one hydrogen atom at an oxygen vacancy site in a-InGaZnO4 (cooling rate of 270 K/ps), q = +1, H–Zn = 1.72 Å, H–In = 1.95 Å, nearest O at 2.62 Å from H by r²SCAN (remark: a learned potential made the glass; this method's wavenumbers just missed their lab check) -> highest harmonic wavenumber of H 1422 cm-1, Bader charge of H -0.46 e